DFT results

Compound	Symmetry	System	Functional	Remark	Result
Si₄C₃Ge	Pm, monoclinic	neutral carbon on the silicon site (next to 3 C and 1 Ge), 32 atoms per supercell	DFT (r2SCAN)	doubtful: a reported test of magnetic order or of stability may not show what is said of it	mean density of states in a window of roughly ±0.4 eV centred on EF 0.064 states/eV per atom
Hf3AlN	Cmcm	Se substituting for N, 1 in 6	GAM	-	mean density of states in a window of roughly ±0.4 eV centred on EF 0.474 states/eV per atom
ScZnGaAl	Pmmm, orthorhombic	neutral missing scandium atom, 32 atoms per supercell	DFT (r2SCAN)	-	mean density of states in a window of roughly ±0.4 eV centred on EF 0.354 states/eV per atom
La₃Rh₂In₃	P31m, trigonal	cadmium at the indium position, site fraction 1/9	BEEF-vdW	-	mean density of states in a window of roughly ±0.4 eV centred on EF 0.757 states/eV per atom
SrPdAs	P6₃/mmc, hexagonal	cadmium at the palladium position, site fraction 1/8	DFT (r2SCAN)	-	mean density of states in a window of roughly ±0.4 eV centred on EF 0.417 states/eV per atom
copper germanium sulphide	Imm2, orthorhombic	bromine at the sulfur position (next to 2 Cu and 2 Ge), site fraction 1/15	DFT (r2SCAN)	-	mean density of states in a window of roughly ±0.4 eV centred on EF 0.187 states/eV per atom
Mg₂AuAg	P4/mmm, tetragonal	copper at the magnesium position, site fraction 1/16	DFT (PBEsol)	-	mean density of states in a window of roughly ±0.4 eV centred on EF 0.276 states/eV per atom
Ba₃ScIr₂O₉	P3̄m1, trigonal	-	DFT (PBEsol)	-	mean density of states in a window of roughly ±0.4 eV centred on EF 0.452 states/eV per atom; spin polarization ratio near the Fermi energy -20.07 %; maximum local spin moment 0.816 μ_B
TiTaCo3Cu	R3m	Mn substituting for Ti, 1 in 4	DFT (PBEsol)	-	mean density of states in a window of roughly ±0.4 eV centred on EF 1.331 states/eV per atom; spin polarization ratio near the Fermi energy -11.52 %; total spin magnetic moment of the cell 4.362 μ_B; maximum local spin moment 2.865 μ_B
Sr₃Pt₄Zn₄	I4̄2m, tetragonal	neutral native platinum interstitial, 33 atoms per supercell	DFT (r2SCAN)	-	mean density of states in a window of roughly ±0.4 eV centred on EF 0.322 states/eV per atom
CaRu₂BSi₂	P4/mmm, tetragonal	-	DFT (LDA)	-	mean density of states in a window of roughly ±0.4 eV centred on EF 0.325 states/eV per atom
TiMo₆Co	C2/m, monoclinic	neutral missing molybdenum atom (next to 1 Co, 10 Mo and 3 Ti), 24 atoms per supercell	hybrid DFT (HSE06)	-	mean density of states in a window of roughly ±0.4 eV centred on EF 0.639 states/eV per atom; spin polarization ratio near the Fermi energy 9.35 %; total spin magnetic moment of the cell 6.788 μ_B; maximum local spin moment 2.118 μ_B
LaY₅Al₄	P4/mmm, tetragonal	-	r2SCAN+SOC	-	mean density of states in a window of roughly ±0.4 eV centred on EF 0.640 states/eV per atom
Cu₃AsS₄	P4̄3m, cubic	cadmium at the arsenic position, site fraction 1/4	vdW-DF-C09	-	mean density of states in a window of roughly ±0.4 eV centred on EF 0.458 states/eV per atom
La₃InGa	Fmmm, orthorhombic	-	DFT (r2SCAN)	-	mean density of states in a window of roughly ±0.4 eV centred on EF 0.809 states/eV per atom
ordered MoReS₂.₅Te₁.₅	Pm, monoclinic	chlorine at the sulfur position (site 4 of 5), site fraction 1/10	hybrid DFT (HSE06)	-	mean density of states in a window of roughly ±0.4 eV centred on EF 0.273 states/eV per atom
ScTiNi	P6̄2m, hexagonal	magnesium at the scandium position, site fraction 1/9	HISS	-	mean density of states in a window of roughly ±0.4 eV centred on EF 0.470 states/eV per atom
TaIr	Pmma	Bi substituting for Ir (site 2 of 2), 1 in 12	HSE12	-	mean density of states in a window of roughly ±0.4 eV centred on EF 0.530 states/eV per atom
W₂GaSi₃	P4mm, tetragonal	neutral missing gallium atom, 24 atoms per supercell	DFT (r2SCAN)	-	mean density of states in a window of roughly ±0.4 eV centred on EF 0.443 states/eV per atom
Mg₂Pt₆B	P4/mmm, tetragonal	neutral native platinum interstitial, 36 atoms per supercell	hybrid DFT (HSE06)	-	mean density of states in a window of roughly ±0.4 eV centred on EF 0.351 states/eV per atom
NbSe2	P63/mmc	-	DFT (LDA)	-	mean density of states in a window of roughly ±0.4 eV centred on EF 0.579 states/eV per atom
NbRhCoGa	I4̄m2, tetragonal	-	DFT (r2SCAN)	-	mean density of states in a window of roughly ±0.4 eV centred on EF 0.541 states/eV per atom
Fe₂MnSnN	P4/mmm, tetragonal	gallium at the tin position, Ga doping level: 12.5%	DFT (r2SCAN)	doubtful	mean density of states in a window of roughly ±0.4 eV centred on EF 0.652 states/eV per atom; spin polarization ratio near the Fermi energy -49.75 %
Hf₄CuZn	P4/mmm, tetragonal	platinum at the copper position, site fraction 1/4	DFT (r2SCAN)	-	mean density of states in a window of roughly ±0.4 eV centred on EF 0.587 states/eV per atom
tau-manganese aluminum	P4/mmm, tetragonal	vanadium at the aluminum position, site fraction 1/16	DFT (PBEsol)	doubtful	mean density of states in a window of roughly ±0.4 eV centred on EF 0.622 states/eV per atom; spin polarization ratio near the Fermi energy -42.19 %; total spin magnetic moment of the cell 34.21 μ_B; maximum local spin moment 2.252 μ_B
TaVSi2AsP	P4mm	-	r2SCAN+SOC	-	mean density of states in a window of roughly ±0.4 eV centred on EF 0.239 states/eV per atom
La₂Rh₄AlGe₃	P4̄m2, tetragonal	neutral rhodium on the germanium site (5-fold site), 30 atoms per supercell	rev-vdW-DF2	-	mean density of states in a window of roughly ±0.4 eV centred on EF 0.617 states/eV per atom
ordered PtS₀.₂₅Se₁.₂₅Te₀.₅	P1, triclinic	neutral selenium on the platinum site (site 4 of 4), 24 atoms per supercell	rVV10	-	mean density of states in a window of roughly ±0.4 eV centred on EF 0.327 states/eV per atom
Hf₃Ti₂In₃	P6₃/mcm, hexagonal	magnesium at the indium position, Mg doping level: 8.33%	DFT (r2SCAN)	-	mean density of states in a window of roughly ±0.4 eV centred on EF 1.025 states/eV per atom
Zr3Rh2PdIn3	P-62m	-	MS-PBEl	-	mean density of states in a window of roughly ±0.4 eV centred on EF 0.495 states/eV per atom
InB₃P₂As₂	Amm2, orthorhombic	-	r2SCAN+SOC	-	mean density of states in a window of roughly ±0.4 eV centred on EF 0.037 states/eV per atom
Sr₅Pd₂Ag	Fmmm, orthorhombic	neutral native strontium interstitial, 32 atoms per supercell	r2SCAN+SOC	-	mean density of states in a window of roughly ±0.4 eV centred on EF 0.609 states/eV per atom